Calculated properties

Compound, Symmetry, Case, Theory, Remark, Result
MnTiVO4, No. 8, "+1.6% biaxial strain in (010), no Poisson relaxation", MACE-MPA-0 (machine-learned potential), -, energy relative to the unstrained structure 5.635 meV per atom; ⟨σ_∥⟩ (tension positive) 4.838 GPa
Co4Ga, No. 87, biaxially strained by -3.6% in the (001) plane, MACE-MPA-0 (machine-learned potential), -, energy relative to the unstrained structure 23.81 meV per atom; ⟨σ_∥⟩ (tension positive) -10.23 GPa
RuFeP2, No. 11, "+1% biaxial strain in (001), no Poisson relaxation", PET-OMat-S (machine-learned potential), -, energy relative to the unstrained structure 3.476 meV per atom; ⟨σ_∥⟩ (tension positive) 4.352 GPa
Ru4CoAu4, No. 139, biaxially strained by -1.2% in the (100) plane, HISS, doubtful, energy relative to the unstrained structure 2.915 meV per atom; ⟨σ_∥⟩ (tension positive) -2.611 GPa
IrGa4Al, No. 140, biaxially strained by -3.6% in the (001) plane, r2SCAN+rVV10, -, energy relative to the unstrained structure 23.66 meV per atom; ⟨σ_∥⟩ (tension positive) -6.786 GPa
Pb5SSe4, No. 12, "+2% biaxial strain in (001), no Poisson relaxation", PET-MAD-S 1.6 (machine-learned potential), -, energy relative to the unstrained structure 8.241 meV per atom; ⟨σ_∥⟩ (tension positive) 2.154 GPa
Mg2HgZnS4, No. 121, under +1.5% shear between [100] and [001], PET-OMat-S+D3(BJ) (machine-learned potential), -, energy relative to the unstrained structure 0.435 meV per atom; τ_shear 0.421 GPa
Pb2CdSSe2, No. 107, biaxially strained by +0.8% in the (001) plane, r2SCAN, -, energy relative to the unstrained structure 1.065 meV per atom; ⟨σ_∥⟩ (tension positive) 0.911 GPa
In3GaTeSe2S, No. 10, under +2.25% shear between [100] and [010], MACE-MPA-0+D3(BJ) (machine-learned potential), -, energy relative to the unstrained structure 0.889 meV per atom; τ_shear 0.436 GPa
β-moly disilicide, No. 180, biaxially strained by -0.8% in the (10-10) plane, BEEF-vdW, -, energy relative to the unstrained structure 2.854 meV per atom; ⟨σ_∥⟩ (tension positive) -4.076 GPa
Mn2FeAl3, No. 123, biaxially strained by -1% in the (001) plane, PBEsol, doubtful, energy relative to the unstrained structure 2.023 meV per atom
Na2SeO4 (disodium selenate), No. 63, uniaxial strain ∥ [010]: +0.75%, PET-OMat-S (machine-learned potential), -, energy relative to the unstrained structure 0.164 meV per atom; applied uniaxial stress (σ > 0 for tension) 0.464 GPa
MgCd3Se4, No. 12, uniaxial strain ∥ [100]: +2%, r2SCAN, -, energy relative to the unstrained structure 2.326 meV per atom; applied uniaxial stress (σ > 0 for tension) 1.786 GPa
ZnTa2O6 (zinc tantalate), No. 5, biaxially strained by +2.4% in the (001) plane, PET-MAD-S 1.6 (machine-learned potential), -, energy relative to the unstrained structure 10.78 meV per atom; ⟨σ_∥⟩ (tension positive) 5.831 GPa
rock-salt InN, Fm-3m, -2.4% biaxial strain in the (001) plane, r2SCAN, -, energy relative to the unstrained structure 15.89 meV per atom; ⟨σ_∥⟩ (tension positive) -8.624 GPa
HfSiO4 (hafnium orthosilicate), No. 141, biaxially strained by +1% in the (001) plane, MACE-MPA-0 (machine-learned potential), -, energy relative to the unstrained structure 2.517 meV per atom; ⟨σ_∥⟩ (tension positive) 3.546 GPa
Pb4SnSe3Te2, No. 107, biaxially strained by +2% in the (001) plane, r2SCAN, -, energy relative to the unstrained structure 8.919 meV per atom; ⟨σ_∥⟩ (tension positive) 2.184 GPa
C8H16N2O8S2, No. 2, uniaxial strain ∥ [001]: -1%, rVV10, -, energy relative to the unstrained structure 0.050 meV per atom; applied uniaxial stress (σ > 0 for tension) -0.122 GPa
Rh5Cu2, No. 71, uniaxial strain ∥ [001]: +1.2%, PBEsol, -, energy relative to the unstrained structure 1.558 meV per atom; applied uniaxial stress (σ > 0 for tension) 3.273 GPa
CdAl2SnO6, No. 164, biaxially strained by -1% in the (0001) plane, MACE-MPA-0+D3(BJ) (machine-learned potential), -, energy relative to the unstrained structure 1.298 meV per atom; ⟨σ_∥⟩ (tension positive) -1.920 GPa
IrBiS, No. 198, uniaxial strain ∥ [001]: -2.4%, PET-OMat-S (machine-learned potential), -, energy relative to the unstrained structure 7.717 meV per atom; applied uniaxial stress (σ > 0 for tension) -5.197 GPa
Ti2Sn3S5Se5, Cm, +4.5% biaxial strain in the (001) plane, r2SCAN+D3(BJ), -, energy relative to the unstrained structure 37.84 meV per atom; ⟨σ_∥⟩ (tension positive) 5.480 GPa
CuNb13O33, No. 12, biaxially strained by +4.5% in the (100) plane, r2SCAN, -, energy relative to the unstrained structure 46.66 meV per atom; ⟨σ_∥⟩ (tension positive) 10.64 GPa
Pb5SnSe6, P-3m1, +3% uniaxial strain along [0001], PET-OMAD-S (machine-learned potential), -, energy relative to the unstrained structure 2.392 meV per atom; applied uniaxial stress (σ > 0 for tension) 0.938 GPa